DFT results

Task: estimate the r2SCAN+rVV10 shifted to the HSE06 gap result for RbTlCuCl4 (rubidium thallium copper chloride) [P2_1/m, No. 11].
Answer: n(0) 1.89, ε_inf 3.58, 589 nm refractive index 2.24, birefringence in the long-wavelength limit 0.173, birefringence (λ = 589 nm) 0.584 and direct-transition absorption onset at α = 1 × 10⁴ cm⁻¹ 2.21 eV

Task: estimate the DFT-r2SCAN result for Sr2Ag5Ga4 [Fmmm].
Answer: average Sr Bader charge 1.41 e, average Ag Bader charge -0.49 e and average Ga Bader charge -0.09 e

Q: What does DFT-r2SCAN give for intermetallic Y3Pt8Ag [R3m, No. 160]?
A: The density of electronic states at ε_F is 0.53 per eV per atom.

Task: estimate the DFT-r2SCAN result for BaSrSb2 [P-62m].
Answer: bandgap (r2SCAN, SOC not included) 0.36 eV

Task: estimate the DFT-r2SCAN result for intermetallic Ni6Zn5Ga [P2/m, No. 10].
Answer: color coordinate L* 80, CIE a* 1, CIELAB b* 15 and CIELAB chroma 15

Q: What does DFT-r2SCAN give for Sc2SbN [P4/nmm]?
A: The ħω_p (intraband, unscreened) is 1.61 eV, the lowest principal unscreened plasma frequency is 1.54 eV, the energy of the lowest-lying plasmon is 14.87 eV, the solar absorptance of an opaque sample is 59 %, the T_lum (film thickness 10 nm) is 34 % and the hyperbolic bandwidth is 0.00 eV.

Task: estimate the r2SCAN shifted to the HSE06 gap result for Cs2LiPuF6 [Fm-3m].
Answer: n(0) 1.54, ε_inf 2.37, 589 nm refractive index 1.55, Abbe number (ν_d) 81, direct-transition absorption onset at α = 1 × 10⁴ cm⁻¹ 6.56 eV and calculated excess of the optical onset over the energy gap 2.49 eV

Q: What does DFT-r2SCAN give for ErRhSi [Pnma]?
A: The λ at the reflectance dip is 630 nm and the R at the reflectance dip is 42 %.

Task: estimate the DFT-r2SCAN result for intermetallic Ca3NiAl3Sn2 [P-62m, No. 189].
Answer: density of states at the Fermi level with spin-orbit coupling 0.33 per eV per atom

Task: estimate the DFT-r2SCAN result for Ca6Sn2NCl [Fm-3m, No. 225].
Answer: bandgap (r2SCAN, SOC not included) 0.31 eV

Task: estimate the r2SCAN+U result for BaHoFe4O7 (barium holmium iron oxide) [P1, No. 1].
Answer: principal EFG component V_zz at the Ba site -8.80 ×10²¹ V/m², quadrupole asymmetry parameter for barium 0.64, magnitude of the Ba quadrupole coupling constant 50.2 MHz and highest NQR transition frequency for Ba 26.8 MHz

Q: What does DFT-r2SCAN give for CaCe2PdPt2Pb3 [Amm2]?
A: The net magnetization is 0.00 Bohr magnetons per atom.

Task: estimate the DFT-r2SCAN result for Sr4MnN4 (strontium manganese nitride) [P-1, No. 2].
Answer: distance to the convex hull 78 meV per atom, E_coh per atom 4.06 eV per atom and density 4.45 g/cm^3

Task: estimate the r2SCAN+rVV10 result for intermetallic Gd6FeBi2 [P-62m, No. 189].
Answer: C11 101 GPa, C12 42.5 GPa, C13 39.1 GPa, C33 82.6 GPa and C44 35.4 GPa

Q: What does DFT-r2SCAN give for intermetallic Ga7Sn6 [R-3m, No. 166]?
A: The avg. Bader vol. (Ga) is 19.3 Å³ and the avg. Bader vol. (Sn) is 26.8 Å³.

Q: What does DFT-r2SCAN give for CuScSe2 (copper scandium selenide) [P3m1, No. 156]?
A: The ΔH_f is -1.28 eV per atom.